At the r2SCAN level, TaNiAs2 (Pnma) shows a 4p orbital population per As atom (occupied states) of 3.6 and an occupied As 4p band center relative to the Fermi level of -4.51 eV.
According to r2SCAN, RbMnTiS3 (P-1) has a formation enthalpy of -1.43 eV atom⁻¹.
At the r2SCAN level, SrCoRhP2 (I-4m2) shows a DOS at EF of 0.41 per eV per atom.
According to r²SCAN+U, trigonal KPbCeCl6 (P-31c) has a magnetization of 0.038 T.
At the r²SCAN+rVV10 level, triclinic RbRuHCl6 (P-1) shows a 3p orbital population per Cl atom (occupied states) of 5.4 and a mean energy of the filled chlorine 3p states measured from the valence band edge of -2.79 eV.
According to r2SCAN, monoclinic SrCaN2 (C2/m) has an elastic constant C46 of -6.1 GPa.
According to r2SCAN, hexagonal Y6PtIn2 (P-62m) has an elastic constant C11 of 88.7 GPa, an elastic constant C12 of 48.7 GPa, an elastic constant C13 of 43.0 GPa, an elastic constant C33 of 90.5 GPa and an elastic constant C44 of 40.5 GPa.
According to r²SCAN+rVV10 shifted to the HSE06 gap, CuAu-ordered InAlAs2 (P-4m2) has a calculated E_onset − Eg of 0.07 eV, an absorption threshold for vertical transitions at α = 10 μm⁻¹ of 2.70 eV, a direct contribution to the absorption coefficient at 589 nm of 3.9 per μm and an ideal solar conversion efficiency of a 0.5 micron thick PV cell without phonon-assisted absorption of 28.1 %.
At the r2SCAN level, monoclinic Na2SnF4 (C2/c) shows a calculated Eg^dir of 4.82 eV and a calculated band gap with SOC of 4.64 eV.
According to r²SCAN+rVV10, monoclinic LaSbAs2 (Cm) has an avg. Bader vol. (La) of 21.9 Å3, an avg. Bader vol. (Sb) of 26.5 Å3 and an avg. Bader vol. (As) of 28.4 Å3.
According to r2SCAN, CaY3Fe (Pm-3m) has a nearest-neighbour Y–Fe distance of 2.70 angstrom and a nearest-neighbour Ca–Y distance of 3.82 angstrom.
According to r2SCAN, cubic Mn3ZnC (Pm-3m) has a Mn 3d PDOS at EF (states/eV/Mn atom) of 0.44, a Zn 3d PDOS at EF (states/eV/Zn atom) of 0.011 and a C 2p PDOS at EF (states/eV/C atom) of 0.23.
According to r2SCAN, hexagonal Sc2ZnC (P63/mmc) has a modulus of the zinc nuclear quadrupole coupling e²Qq/h of 10.3 MHz, a Zn NQR frequency ν_NQR (highest line) of 3.10 MHz, a C-site Vzz of 0.64 ×10²¹ V/m² and an asymmetry parameter of the electric field gradient at C of 0.00.
At the r²SCAN+rVV10 level, hexagonal CdTe (P63/m) shows a Cd-site Vzz of -3.59 ×10²¹ V/m², an asymmetry parameter of the electric field gradient at Cd of 0.79, a Te-site Vzz of -10.4 ×10²¹ V/m² and an asymmetry parameter of the electric field gradient at Te of 0.85.
At the r2SCAN level, the 193Ir Mössbauer spectrum of tetragonal ZrIrPtZn (I-4m2) shows an Ir IS vs. Ir metal of 0.20 mm/s.
At the r2SCAN level, tetragonal SrIr4P3 (P4/mmm) shows an avg. Bader vol. (Sr) of 18.1 Å3, an avg. Bader vol. (Ir) of 17.7 Å3 and an avg. Bader vol. (P) of 15.4 Å3.
At the r2SCAN level, monoclinic YPdSi3 (P2/m) shows a volume per atom of 17.8 A^3/atom.
At the r2SCAN level, tetragonal BaAgAlSn2 (I-4m2) shows an interband contribution to ε2 at 3 eV of 15 and an interband contribution to ε2 at 5 eV of 5.5.
At the r²SCAN+rVV10 level, monoclinic NiVTe4 (C2/m) shows a total DOS at the Fermi energy calculated with SOC of 0.42 per eV per atom.
At the r2SCAN level, orthorhombic Sc2TiO5 (Pnma) shows a formation enthalpy of -3.63 eV atom⁻¹.
At the r2SCAN level, trigonal Y2Cu6Ga (P-3m1) (remark: metallic, and in good metals electrons carry most of the heat) shows a Pugh's ductility index (B/G) of 3.62, a P-wave velocity VP of 4.44 km/s, a transverse wave speed cT of 1.99 km/s, a mean acoustic wave velocity of 2.25 km/s, a Debye temperature θD of 267 K and a minimum lattice thermal conductivity of 0.74 W/m·K.
According to r2SCAN, NbCoRhIn (F-43m) has a formation enthalpy of -0.34 eV atom⁻¹.
At the r2SCAN level, MnAg7 (Fm-3m) shows a volume per atom of 17.2 A^3/atom.
At the r2SCAN level, tetragonal MgPt (P4/mmm) shows an energy width ΔE of the hyperbolic window of 0.00 eV and an average interband ε₂ between 800 and 2500 nm of 23.
According to r²SCAN shifted to the HSE06 gap, orthorhombic BaMgH4 (Cmcm) has a refractive index at 589 nm for light polarized along a of 2.08, a b-axis refractive index at 589 nm of 2.03 and a refractive index nc at 589 nm of 2.05.
At the r2SCAN level, LiRhPtGa (F-43m) shows an avg. Bader vol. (Li) of 2.8 Å3, an avg. Bader vol. (Rh) of 17.7 Å3, an avg. Bader vol. (Pt) of 20.9 Å3 and an avg. Bader vol. (Ga) of 10.8 Å3.
According to r²SCAN+U, CoRuIr2O8 (Cmmm) has a 3d orbital population per Co atom (occupied states) of 7.1, an occupied Co 3d band center relative to the Fermi level of -3.25 eV, a 4d orbital population per Ru atom (occupied states) of 5.8, an occupied Ru 4d band center relative to the Fermi level of -3.80 eV, a 5d orbital population per Ir atom (occupied states) of 6.5 and an occupied Ir 5d band center relative to the Fermi level of -4.15 eV.
At the r²SCAN shifted to the HSE06 gap level, NaPr2(SO4)2F3 (C2/c) (remark: 4f levels left out) shows an absorption threshold for vertical transitions at α = 1 μm⁻¹ of 8.26 eV, a calculated E_onset − Eg of 0.08 eV, an absorption threshold for vertical transitions at α = 10 μm⁻¹ of 8.49 eV, a direct contribution to the absorption coefficient at 589 nm of 0.00 per μm and an ideal solar conversion efficiency of a 0.5 micron thick PV cell without phonon-assisted absorption of 0.0 %.
At the r2SCAN level, Sr3Pt4Zn4 (Immm) shows an average Sr Bader charge of 1.42 e, an average Pt Bader charge of -1.29 e and an average Zn Bader charge of 0.22 e.
According to r2SCAN, rhombohedral Ti5Au2C3 (R-3m) has an avg. Bader vol. (Ti) of 9.0 Å3, an avg. Bader vol. (Au) of 23.7 Å3 and an avg. Bader vol. (C) of 12.9 Å3.
At the r²SCAN+rVV10 shifted to the HSE06 gap level, monoclinic C16H16FNO3 (P21) shows an absorption threshold for vertical transitions at α = 1 μm⁻¹ of 3.46 eV, a calculated E_onset − Eg of 0.02 eV, an absorption threshold for vertical transitions at α = 10 μm⁻¹ of 3.47 eV, a direct contribution to the absorption coefficient at 589 nm of 0.00 per μm and an ideal solar conversion efficiency of a 0.5 micron thick PV cell without phonon-assisted absorption of 1.3 %.
At the r²SCAN+U shifted to the HSE06 gap level, tetragonal BaSrNi4V4O16 (I-4c2) shows a real part of the refractive index at 589 nm with the electric field perpendicular to c of 2.20 and a refractive index nc at 589 nm of 2.16.